Calculated properties

| formula | symmetry | system | method | remark | result |
|---|---|---|---|---|---|
| Cs2NaBiF6 | P4/mmm, tetragonal | - | HSE06@PBE | - | theoretical bandgap energy 4.44 eV |
| Ag3CuIn8 | C222 | -2.4% uniaxial strain along [100], other dimensions held | PBE | doubtful | strain energy 2.911 meV/atom |